{"compound": "WMoTe4", "space_group": "Pm", "method": "PBE+D3(BJ)", "lattice parameter a [Å]": 6.291, "lattice parameter b [Å]": 3.475, "unit-cell parameter c [Å]": 13.35, "ρ_calc [g cm⁻³]": 9.011, "mean nearest-neighbour distance [Å]": 2.732, "conventional-cell β [degrees]": 93.89}
{"compound": "ordered Sn0.25Ge0.75O2", "space_group": "Immm, No. 71", "method": "GGA-PBEsol", "lattice parameter a [Å]": 5.949, "lattice parameter b [Å]": 6.353, "unit-cell parameter c [Å]": 6.442}